At the PBE0-D3(BJ)//ωB97X-D3(BJ) level, the gas-phase dissociative ionization e⁻ + SbMe2(OiPr) → SbMe2 + OiPr⁺ (rearranged) + 2 e⁻ (remark: not checked against measurements) shows a 0 K thermochemical limit for the reaction of 8.52 eV.

According to r2SCAN ΔSCF on r2SCAN+rVV10 geometries, a Cl atom (in AlCl2; bonded to Al; one of 2 alike) of reacted AlCl3 (split into AlCl2 (on O) and CH3Cl (with CH3 from the slab, with no bond to the surface)) on α-cristobalite SiO2(101) with 4.9 OCH3 per nm² (coverage 0.61 per nm²) (remark: its lab check passed, but had no case like this; other products may be lower) has an E$_B$(Cl 2p3/2) (adsorbate-free surface E$_{vac}$ = 0, calibrated to one experimental line) of 203.62 eV.

At the r2SCAN+rVV10 level, the removal of one surface atom as IrI4(g) on initially bare Ir(100), after adsorbing 13.6 I per nm² (1.18 nm² cell) (remark: not checked against measurements; a rebuilt layer, which a real surface needn't reach; an upper bound) shows a removal energy of the most easily removed site found, with surface species providing any ligands of 2.34 eV.

At the optB88-vdW on rev-vdW-DF2 geometries level, an ordered monolayer of the amine C8H19N (R-NH2 → RNH2*, R = octyl) on bare NiAl(110) (4.33 molecules per nm², 1 per cell) (remark: this kind of calculation missed its lab check; such changes were mostly too negative; noisy by about 0.05 eV) shows a Φ$_{coated}$ − Φ$_{uncoated}$ of -2.92 eV.

At the RPBE//rev-vdW-DF2 level, the reaction TiCpCl3(g) + 7/4 Si2H6(g) → TiSi2(s) + CpH(g) + 3/2 SiCl2(g) + 19/4 H2(g) (remark: this method missed its lab check, putting depositions too far uphill) shows an electronic reaction energy ΔE$_r$ of 2.51 eV, a reaction Gibbs energy at 200 °C with all gaseous species at partial pressures of 1 bar of -0.21 eV, a reaction Gibbs energy at 300 °C with all gaseous species at partial pressures of 1 bar of -0.73 eV and a reaction Gibbs energy at 400 °C with all gaseous species at partial pressures of 1 bar of -1.25 eV.

At the PBEsol on r2SCAN geometries level, palladium diffusion via vacancies in Re (space group P6$_3$/mmc) (Re-site substitutional–vacancy pair, vacancy also on the Re site) (remark: not checked against measurements) shows a barrier to migration parallel to the (001) plane of 1.96 eV, an upper bound on the migration barrier for three-dimensional diffusion of 2.01 eV, a highest saddle-point energy for solute jumps, relative to the most stable solute–vacancy pair of 1.96 eV and a solute–vacancy binding enthalpy at 0 K (positive when the pair is bound) of 0.11 eV.

At the r2SCAN + harmonic transition-state theory level, a silicon dangling bond with three carbon back bonds near the interface between SiO$_2$ and the polar surfaces of 4H-SiC (0.8 Å into the 4H-SiC from interface 1, the Si face, (0001), of 4H-SiC against SiO2, total charge 0, reaction: Si-H + H′2 → Si-H′ + HH′) (remark: one path at one site in one model; an end point may not be fully relaxed; the products have a lower arrangement; only H's modes are counted; no tunnelling; the same calculation in HSE06 missed its lab check) shows a deuterium kinetic isotope effect (k$_H$/k$_D$) for the backward reaction at 125 °C of 2.4 and a deuterium kinetic isotope effect (k$_H$/k$_D$) for the backward reaction at 400 °C of 2.0.

At the HSE06 ΔSCF level, an O atom (bonded to 2 Ge at 1.73 to 1.88 Å with an angle of 138°; 0.0 Å from the defect's centre; 4.4 Å into the amorphous GeO2 from the interface) at an O dangling bond (backed by one Ge) (charge -1; 4.4 Å into the amorphous GeO2 from the interface) in a stack of GeO$_2$ film on the Ge(001) substrate in model 2 (remark: atoms' shifts narrowly missed their lab check; one small model of the interface) shows an E$_B$(O 1s, with defect) − E$_B$(O 1s, same atom without defect) of -1.50 eV.

At the r2SCAN meta-GGA level, an O atom (bonded to 4 Zn; 3.05 Å from the defect) at an O vacancy (charge +2; the missing O was bonded to 1 In, 1 Ga and 2 Zn; nearest metals Zn at 2.2 Å, Ga at 2.3 Å, Zn at 2.4 Å, In at 2.6 Å and Zn at 3.4 Å) in a-In–Ga–Zn–O with cation ratio In:Ga:Zn = 2:1:3 (remark: such values missed their lab check; a learned potential made the glass) shows an oxygen-17 quadrupolar coupling C_Q of -1.81 MHz and an EFG asymmetry parameter η of 0.72.

At the B3LYP-D4/C-PCM level, the first transition state in the aqueous cleavage of the Ge-Ge bond of Ge(GeH3)(OH)2-GeH3 (a cluster model of germanium) by water (6 further explicit waters, in pure water, direct path with no adduct; at this point: Ge-O forms, Ge-Ge breaks and H transfer) shows a germanium–germanium separation along the bond to the leaving group of 3.406 angstrom, an imaginary frequency magnitude of 50 1/cm, a forming Ge–O bond distance of 1.831 angstrom and an angle between the forming bond and the leaving-group bond of 170 degrees.

At the transition-state theory on ωB97M-V//r2SCAN+rVV10 level, the ligand transfer F* + SiCl2(CH3)2 → Cl* + SiFCl(CH3)2, which hands Cl to a top Zr atom (originally bonded to 6 F) on ZrF$_4$ (amorphous) (periodic surface cell, 1.39 nm² in area) (remark: r2SCAN+rVV10 missed its lab check on barriers; one site of one small amorphous model) shows a log10 of the reaction rate per free site (s⁻¹) from the gas at 1 Torr and 150 °C of -2.1, a log10 of the reaction rate per free site (s⁻¹) from the gas at 1 Torr and 250 °C of -1.7, a log10 of the reaction rate per free site (s⁻¹) from the gas at 1 Torr and 350 °C of -1.3, a log10 k$_{ads}$→TS (s⁻¹) at 150 °C, adsorbed state as reactant of 3.9, a log10 k$_{ads}$→TS (s⁻¹) at 250 °C, adsorbed state as reactant of 5.5 and a log10 k$_{ads}$→TS (s⁻¹) at 350 °C, adsorbed state as reactant of 6.6.

According to r2SCAN on r2SCAN+rVV10 geometries, a C atom (bonded to 3 H and O) of intact adsorbed MeOH on clean In$_{0.5}$Ga$_{0.5}$As(110) (coverage 0.69 × 10¹⁴ cm⁻²) (remark: the alloy is an ordered stand-in) has a ground-state q$_{Bader}$(C) of 0.44 e.

According to RPBE on rescaled r2SCAN geometries, a freestanding 0.6-nm-diameter nanowire oriented along the [2$\bar{1}$$\bar{1}$0] direction of Al$_3$Ir (space group P6$_3$/mmc) (8 atoms per unit cell, composition Al$_6$Ir$_2$) (remark: not checked against measurements) has an E − E$_{bulk}$ per atom at 0 K of 1.066 eV/atom and an excess energy per unit nominal surface area at 0 K of 1.65 J m⁻².

At the r2SCAN ΔSCF level, an O atom (of a hydroxyl; neighbours Ga at 1.86 Å (which has 5 O), Ga at 1.94 Å (5 O); H at 0.997 Å; 1.0 Å from the defect) at interstitial H (charge +1; as a hydroxyl; nearest metals Ga at 2.3 Å, Ga at 2.3 Å, Ga at 2.5 Å, Ga at 3.3 Å and Ga at 3.3 Å) in amorphous Ga-Zn oxide (Ga:Zn = 5:1) (remark: a learned potential made the glass; without the cell's charged background, about 0.2 eV higher per unit of positive charge) shows an O 1s core-level binding energy shift relative to the O average in the defect-free film of 1.13 eV.

At the rev-vdW-DF2 level, the surface reaction HI(a) → H(a) + I(a) over Si-terminated TaSi$_2$(10$\bar{1}$2) precovered by Si at 7.9 per nm² (slab area 1.53 × 10⁻¹⁴ cm² per cell) shows a TS I···H distance (bond cleavage) of 1.89 angstrom, a magnitude of the imaginary vibrational wavenumber at the saddle point, slab kept rigid of 51 1/cm, a total net Bader charge of the adsorbed species in the TS geometry of -0.30 e and a zero-point energy correction to the forward activation energy of -0.04 eV.

At the HSE06 hybrid DFT level, a vacancy–sulfur defect pair (V$_{\mathrm{Ga}}$–S$_{\mathrm{P}}$) in zinc-blende GaP (charge -1, spin 1/2, about Cs symmetry, nucleus: S with 3 Ga at 2.34 to 2.35 Å, part of the defect, 3.77 Å from the atom with the most spin) (remark: the isotropic part lacks core polarization) shows a ³³S A-tensor eigenvalue with the smallest absolute value of -0.67 MHz, a ³³S A-tensor eigenvalue with the middle absolute value of -1.46 MHz and a sulfur-33 hyperfine interaction principal value of greatest magnitude of -1.70 MHz.

According to TASK on r2SCAN geometries, AlP (F-43m) with Si on 3.12% of the Al sites (7.6×10²⁰ cm⁻³) (periodic array of neutral dopants, at the undoped r2SCAN lattice, no spin-orbit coupling) (remark: not checked against measurements) has a Fermi level relative to the conduction band minimum of the undoped host at the same electron concentration with a jellium background of 0.376 eV.

According to r2SCAN + Kubo-Greenwood on PBEsol geometries, randomly distributed substitutional Ar on Mo sites in Mo (space group Im$\bar{3}$m) (3.0 defects per 100 lattice sites, static lattice, directionally averaged) has a residual electrical resistivity of 27.3 μΩ cm and a concentration-normalised residual resistivity of the defects of 9.1 μΩ cm per % of sites.

At the HSE06 on r2SCAN geometries level, an In atom (bonded to 6 O; 3.23 Å from the defect) at an O vacancy holding two H (charge 0; as two H on metals; the missing O was bonded to 1 In and 3 Zn; nearest metals In at 2.0 Å, Zn at 2.1 Å, Zn at 2.1 Å, Zn at 2.3 Å and In at 3.3 Å) in amorphous In-Zn-O with In:Zn = 1:3 (remark: such values missed their lab check, which had only other elements; a learned potential made the glass) shows a ¹¹⁵In quadrupolar coupling constant C_Q of 200 MHz.

According to LC-ωPBE-D3(BJ)/SMD//B3LYP-D4, the aqueous cleavage of the Si-N bond of Si(NH2)F2-N(SiH3)2 (a cluster model of silicon nitride) by H2PO4⁻ (3 further explicit waters, etchant at 1 mol/L, associative path) (remark: this method missed its lab check) has a G(reactant complex) − G(separated reactants) at 25 °C of 18.1 kJ/mol, a ΔG of the first intermediate (adduct) vs. separated reactants at 25 °C of -2.6 kJ/mol, a ΔG‡ of TS2 (2 H transfers) measured from the separated reactants at 25 °C of 3.2 kJ/mol, a G$_{rel}$ of intermediate 2 (adduct, 25 °C, reference: reactants at infinite separation) of -32.7 kJ/mol, a ΔG‡ for Si-O bond formation via TS3 measured from the separated reactants at 25 °C of -13.4 kJ/mol and a ΔG(separated reactants → adduct IM3) at 25 °C of -37.0 kJ/mol.

At the optB88-vdW//rev-vdW-DF2 level, CH$_3$C(CH$_2$)NCH on the Ni/Si-terminated NiSi(010) surface (b < a < c setting) (remark: the same calculation in rev-vdW-DF2 missed its lab check) shows a ΔE$_f$ (vs. CH$_4$(g), NH$_3$(g), H$_2$(g)) of 3.04 eV.

At the rev-vdW-DF2 level, the band of the symmetric N-C stretch of CH3 bonded to N (3 modes per cell) at the reacting site after the step N-H* + Hf(NMe2)4 → N-Hf(NMe2)3* + HNMe2 on (10$\bar{1}$0) surface of β-Si$_3$N$_4$ bearing 4.5 NH$_2$ and 4.5 NH per square nanometer (computational cell 1.3 nm² in area) (remark: such values missed their lab check in r2SCAN+rVV10; the product may have lower forms) shows an intensity-weighted mean harmonic frequency of 948 1/cm.

According to BEEF-vdW on rev-vdW-DF2 geometries, an ordered monolayer of the amine C18H39N (R-NH2 → RNH2*, R = octadecyl) on adsorbate-free Au(111) surface (remark: not checked against measurements; without the herringbone reconstruction; a small difference, which magnifies errors; at one density or more, not every molecule is bonded to the surface) has a differential reaction energy per molecule from 3.92 to 4.58 molecules/nm² (negative = favorable) of 0.1 eV and a differential reaction energy per molecule from 4.58 to 5.49 molecules/nm² (negative = favorable) of -2.8 eV.

At the HSE06-D3(BJ)//r2SCAN+rVV10 with a CCSD(T) cluster correction level, the etch step (*Ge)SiH2(OH) + HF(g) → *GeH + SiH2F(OH)(g) (HF breaking the last Si-Ge back bond) on Ge(111) surface with each topmost Ge atom bonded to one H atom (simulation box with 1.25 nm² in-plane area) (remark: r2SCAN+rVV10 missed its lab check on barriers) shows an activation energy from the adsorbed state of 1.80 eV, an E$_{TS}$ (relative to separated reactants) of 1.44 eV and a backward activation energy E$_a$,b (adsorbed products as reference) of 2.74 eV.

According to rev-vdW-DF2, pseudomorphic platinum on the bare (100) face of cubic-phase TaN (remark: the same calculation in r2SCAN+rVV10 missed its lab check on wetting; a layer relaxed to another structure in this method; includes a change of the substrate itself; a soft, vacancy-free slab, unlike the real crystal) has a per-atom energy of added monolayer 3 with the unstrained bulk metal as zero of 0.21 eV.

According to DD-PBE0 on HSE06 geometries, the platinum interstitial in 4H-SiC (space group P6$_3$mc) (4H polytype, charge -1, spin 1/2, about C1 symmetry, nucleus: Si with 4 C at 1.87 to 1.90 Å and 1 Si at 2.54 Å, 2.54 Å from the atom with the most spin) (remark: the isotropic part lacks core polarization) has an A$_{iso}$(²⁹Si) of -32.7 MHz and a ²⁹Si anisotropic hyperfine parameter b (with A∥ = a + 2b) of -0.67 MHz.

According to optB88-vdW//rev-vdW-DF2, the reaction Al(CH3)3* → Al(CH3)2* + CH3* on Al-terminated RuAl(100) precovered with 1.9 chd per nm² (1.61 nm² cell, chd: 1,3-cyclohexadiene) (remark: this method puts whole depositions too far uphill; the program warned about an electronic state) has a reaction energy E$_{rxn}$, non-interacting separate adsorbates of 0.16 eV.

At the HSE06 on r2SCAN geometries level, a Ga atom (neighbours O at 1.86, 1.88, 1.99 and 2.02 Å; nearest metal Ga at 2.67 Å; 5.07 Å from the defect) with the most spin in its sphere at an O vacancy (charge +1; the missing O was bonded to 3 Ga; nearest metals Ga at 1.9 Å, Ga at 2.2 Å, Ga at 3.1 Å, Ga at 3.1 Å and Ga at 3.2 Å) in Ga$_2$O$_3$ in the amorphous state (remark: a learned potential made the glass; this form is never the stable one in HSE06) shows a s-orbital spin population in the atom's PAW sphere of 0.052 electrons, a p-orbital spin population in the atom's PAW sphere of 0.065 electrons and a d-orbital spin population in the atom's PAW sphere of 0.020 electrons.

According to DFT (PBEsol), bromine incorporated on the oxygen sublattice in ZnInGaO$_4$ (space group R3m) (ordered approximation, O position with 1 Ga + 3 Zn in the first coordination shell, net defect charge +1) (remark: its small supercell probably lowers the symmetry) has a Br–Zn interatomic distance (3 closest Zn neighbours) of 2.41 angstrom, a stretching force constant between bromine and each of its 3 nearest zinc atoms of 4.5 eV/Å², a d(Br–Ga) to the closest Ga atom of 2.53 angstrom and a radial force constant of the shortest Br–Ga pair of 3.0 eV/Å².

At the r2SCAN meta-GGA level, polar orthorhombic (Pca21) Hf0.75Zr0.25O2 with Ga on 6.25% of the cation sites and compensating vacancies on 1.56% of the O sites (stress-free, one quasi-random Hf23Zr7Ga2O63 cell, uniform polarization reversal through the tetragonal structure) (remark: the same calculation in r2SCAN+rVV10 missed its lab check; the tetragonal structure is distorted; real films switch at far lower fields) shows an intrinsic coercive field for forward switching, from the steepest slope of the energy path of 9.4 MV/cm and a homogeneous-switching coercive field from the path's steepest slope, backward of 6.6 MV/cm.

At the ωB97X-D3(BJ) level, gaseous Ru((CH3)3CNH)Cl3 shows a μ$_{tot}$ of 6.92 D.

At the transition-state theory with Eckart tunneling on PW6B95-D3(BJ)//ωB97X-D3(BJ) level, the gas-phase reaction Al(CH$_3$)(NH$_2$)$_2$ + NH$_3$ → Al(NH$_2$)$_3$ + CH$_4$ (remark: the same calculation in ωB97M-V missed its lab check on rates) shows a log10 k at 100 °C (high-pressure limit, k in cm³ molecule⁻¹ s⁻¹) of -20.1, a log10 k at 200 °C (high-pressure limit, k in cm³ molecule⁻¹ s⁻¹) of -18.7, a log10 k at 300 °C (high-pressure limit, k in cm³ molecule⁻¹ s⁻¹) of -17.7 and a log10 k at 400 °C (high-pressure limit, k in cm³ molecule⁻¹ s⁻¹) of -17.0.